* NiCuIn4 in P4/mmm, (101) slab, thickness t = 10.7 Å: hybrid DFT (HSE06) work function 3.94 eV
* MgPd4Sn2 in R-3m, (0001) surface, 21.7 Å film: r2SCAN+SOC work function 4.34 eV
* titanium monosilicide (TiSi) in Cmmm, (010) slab, thickness t = 6.2 Å: DFT (r2SCAN) work function 3.53 eV
* SrRh2As2 in P21/c, (001) slab, thickness t = 4.2 Å: DFT (PBEsol) work function 4.64 eV
* Ti6C5 in C2/m, (110) surface, 8.7 Å film: hybrid DFT (HSE06) work function 2.58 eV
* ordered Hf0.5Zr0.5Ga in I41md, (110) slab, thickness t = 4.1 Å: TM (remark: doubtful) work function 4.52 eV
* MgLaZn2In in I-4m2, (100) slab, thickness t = 8.8 Å: DFT (PBEsol) work function 3.68 eV
* Ba2PtSi in R3m, (11-20) surface, 4.3 Å film: BEEF-vdW work function 2.71 eV
* δ-chromium, (001) slab, thickness t = 12.9 Å: DFT (PBEsol) work function 4.91 eV [measured: Cr (phase not stated): work function 4.5 eV (typical literature value)]
* MgLa2Co2 in P4/mbm, (101) slab, thickness t = 8.7 Å: rVV10 work function 2.75 eV
* Hf5NbIn2 in I4/mmm, (100) surface, 10.8 Å film: hybrid DFT (HSE06) work function 4.12 eV
* U2AsN2 in P-3m1, (11-20) slab, thickness t = 5.7 Å: DFT (PBEsol) work function 3.05 eV